When B₂O₇SrTi₂ in R32 is calculated with SCAN (remark: doubtful: it includes the strain energy of another functional's geometry), the energy of formation is -2.91 eV/atom.
When KLaO₆Sn₂ in I4̄2m is calculated with LDA (remark: doubtful: it includes the strain energy of another functional's geometry), the energy of formation is -2.46 eV/atom.
When Cl₃HRb₄ in P4/mmm is calculated with PET-MAD-S 1.6 (machine-learned potential), the energy of formation is -1.73 eV/atom.
When GeSSeZn in Pmm2 is calculated with PET-MAD-S 1.6 (machine-learned potential), the energy of formation is -0.40 eV/atom.
When ClZr in R3̄m is calculated with r²SCAN (remark: doubtful: it includes the strain energy of another functional's geometry), the energy of formation is -1.54 eV/atom. In the lab, it shows a formation enthalpy of -63 kcal/mol (single crystal, 298.15 K).
We ran GGA-PBEsol on CoCuRu₂ in Pmm2 and found that its energy of formation is 0.24 eV/atom.
When fergusonite LuO₄Ta in C2/c is calculated with MACE-MPA-0 (machine-learned potential), the energy of formation is -3.46 eV/atom.
When Al₅As₂GaN₄ in P31m is calculated with GGA-PBEsol, the energy of formation is -0.72 eV/atom.
When NV₂ in P4₂/mnm is calculated with LDA, the energy of formation is -1.20 eV/atom. Measurements on NV2 (P-31m) find a formation enthalpy of -264.5 kJ/mol (298 K).
We ran MACE-MPA-0 (machine-learned potential) on Sr2ZrTiO6 in I4/m and found that its energy of formation is -3.33 eV/atom.
When Co₅CuNi₂ in P3m1 is calculated with LDA, the energy of formation is 0.02 eV/atom.
We ran SevenNet-0 (machine-learned potential) on HfNbO₈Zr₂ in Amm2 and found that its energy of formation is -3.12 eV/atom.
We ran LDA on cristobalite-type BO₄P in I4̄ and found that its energy of formation is -2.57 eV/atom.
We ran rVV10 on Co₃GeSi₂Ti₃ in P6̄2m (remark: doubtful: it includes the strain energy of another functional's geometry) and found that its energy of formation is -0.64 eV/atom.
We ran PET-MAD-S 1.6 (machine-learned potential) on BInN₈Y₆ in C2/m and found that its energy of formation is -1.53 eV/atom.
When GeHfMg₂O₆ in R3 is calculated with SevenNet-0 (machine-learned potential), the energy of formation is -2.66 eV/atom.
When ordered Si₀.₅Ge₀.₅ in Pm is calculated with optB86b-vdW (remark: doubtful: it includes the strain energy of another functional's geometry), the energy of formation is 0.02 eV/atom.
We ran GGA-PBE on Mn3CoB4 in Pm (remark: doubtful: it includes the strain energy of another functional's geometry) and found that its energy of formation is -0.42 eV/atom.
We ran SevenNet-l3i5 (machine-learned potential) on ordered Sn₀.₇₅Ge₀.₂₅O₂ in Pmm2 and found that its energy of formation is -1.60 eV/atom.
When BaCdFSb in P4/nmm is calculated with TPSS (remark: doubtful: it includes the strain energy of another functional's geometry), the energy of formation is -1.81 eV/atom.
We ran r²SCAN on AgEu₆In in P6̄m2 (remark: doubtful: it includes the strain energy of another functional's geometry) and found that its energy of formation is -0.22 eV/atom.
When HfO₈Ti₂W in Cmmm is calculated with LAK (remark: doubtful: it includes the strain energy of another functional's geometry), the energy of formation is -3.17 eV/atom.
We ran PBE+D3 on Ag4In in P-6m2 (remark: doubtful: it includes the strain energy of another functional's geometry) and found that its energy of formation is 0.01 eV/atom.
We ran PBE+D3(BJ) on BiAlO3 in Pmm2 and found that its energy of formation is -1.90 eV/atom.